DFT results

Sr$_{3}$CaSb$_{2}$S [Immm, No. 71], 121Sb Mössbauer spectrum | r2SCAN+rVV10 | isomer shift (IS) at the Sb site relative to InSb: 1.32 mm/s | eQV_zz(Sb): 4.43 mm/s | Sb-site V$_{zz}$: -10.1 ×10²¹ V/m² | EFG asymmetry (Sb): 0.90
SbAsP$_{2}$ [R3m, No. 160], 121Sb Mössbauer spectrum | r2SCAN+rVV10 | isomer shift (IS) at the Sb site relative to InSb: -2.54 mm/s | eQV_zz(Sb): 7.00 mm/s | Sb-site V$_{zz}$: -16.0 ×10²¹ V/m² | EFG asymmetry (Sb): 0.00
K$_{2}$BaSbF [P4/mmm, No. 123], 121Sb Mössbauer spectrum | r2SCAN+rVV10 | isomer shift (IS) at the Sb site relative to InSb: 1.32 mm/s | eQV_zz(Sb): -1.76 mm/s | Sb-site V$_{zz}$: 4.02 ×10²¹ V/m² | EFG asymmetry (Sb): 0.00
Ba2Ir3SbO12 [C2], 121Sb Mössbauer spectrum | DFT (r2SCAN) | isomer shift (IS) at the Sb site relative to InSb: 7.51 mm/s | eQV_zz(Sb): -1.79 mm/s | Sb-site V$_{zz}$: 4.08 ×10²¹ V/m² | EFG asymmetry (Sb): 0.18
Zr$_{5}$Ga$_{2}$Sb [I4/mcm, No. 140], 121Sb Mössbauer spectrum | DFT (r2SCAN) | isomer shift (IS) at the Sb site relative to InSb: 2.37 mm/s | eQV_zz(Sb): -1.28 mm/s | Sb-site V$_{zz}$: 2.92 ×10²¹ V/m² | EFG asymmetry (Sb): 0.00
BaSrCu$_{2}$Sb$_{2}$ [P$\bar{3}$m1, No. 164], 121Sb Mössbauer spectrum | r2SCAN+rVV10 | isomer shift (IS) at the Sb site relative to InSb: 1.83 mm/s | eQV_zz(Sb): 3.42 mm/s | Sb-site V$_{zz}$: -7.80 ×10²¹ V/m² | EFG asymmetry (Sb): 0.00
Ti$_{4}$Sb$_{2}$N [Pbam, No. 55], 121Sb Mössbauer spectrum | DFT (r2SCAN) | isomer shift (IS) at the Sb site relative to InSb: 1.39 mm/s | eQV_zz(Sb): 5.05 mm/s | Sb-site V$_{zz}$: -11.5 ×10²¹ V/m² | EFG asymmetry (Sb): 0.83
SrCu$_{2}$AgSb$_{2}$ [P$\bar{3}$m1, No. 164], 121Sb Mössbauer spectrum | DFT (r2SCAN) | isomer shift (IS) at the Sb site relative to InSb: 0.86 mm/s | eQV_zz(Sb): 2.82 mm/s | Sb-site V$_{zz}$: -6.43 ×10²¹ V/m² | EFG asymmetry (Sb): 0.00
Sn$_{6}$Sb$_{2}$AsTe$_{3}$ [C2/m, No. 12], 121Sb Mössbauer spectrum | r2SCAN+rVV10 | isomer shift (IS) at the Sb site relative to InSb: -0.79 mm/s | eQV_zz(Sb): -0.51 mm/s
Ti2Ni2Sb [P4/mbm], 121Sb Mössbauer spectrum | DFT (r2SCAN) | isomer shift (IS) at the Sb site relative to InSb: 2.60 mm/s | eQV_zz(Sb): -0.82 mm/s | Sb-site V$_{zz}$: 1.87 ×10²¹ V/m² | EFG asymmetry (Sb): 0.00
Pd$_{7}$AgSb$_{2}$ [I4/mmm, No. 139], 121Sb Mössbauer spectrum | DFT (r2SCAN) | isomer shift (IS) at the Sb site relative to InSb: 1.41 mm/s | eQV_zz(Sb): 3.49 mm/s | Sb-site V$_{zz}$: -7.96 ×10²¹ V/m² | EFG asymmetry (Sb): 0.00
MnSb2O6 [P-31m], 121Sb Mössbauer spectrum | DFT (r2SCAN) | isomer shift (IS) at the Sb site relative to InSb: 7.85 mm/s | eQV_zz(Sb): -2.61 mm/s | Sb-site V$_{zz}$: 5.95 ×10²¹ V/m² | EFG asymmetry (Sb): 0.00
Y8PtSb3Te4 [R-3m], 121Sb Mössbauer spectrum | r2SCAN+rVV10 | isomer shift (IS) at the Sb site relative to InSb: 1.59 mm/s | eQV_zz(Sb): -0.79 mm/s | Sb-site V$_{zz}$: 1.81 ×10²¹ V/m² | EFG asymmetry (Sb): 0.26
KSbP$_{2}$Se$_{6}$ [P2$_{1}$, No. 4], 121Sb Mössbauer spectrum | r2SCAN+rVV10 | isomer shift (IS) at the Sb site relative to InSb: -6.34 mm/s | eQV_zz(Sb): 5.59 mm/s | Sb-site V$_{zz}$: -12.7 ×10²¹ V/m² | EFG asymmetry (Sb): 0.21
CsHgSbTe3 [Cmc21], 121Sb Mössbauer spectrum | r2SCAN+rVV10 | isomer shift (IS) at the Sb site relative to InSb: -6.46 mm/s | eQV_zz(Sb): 1.03 mm/s | Sb-site V$_{zz}$: -2.35 ×10²¹ V/m² | EFG asymmetry (Sb): 0.34
BiGeSbO$_{6}$ [P$\bar{3}$1c, No. 163], 121Sb Mössbauer spectrum | DFT (r2SCAN) | isomer shift (IS) at the Sb site relative to InSb: 7.94 mm/s | eQV_zz(Sb): -2.16 mm/s | Sb-site V$_{zz}$: 4.93 ×10²¹ V/m² | EFG asymmetry (Sb): 0.00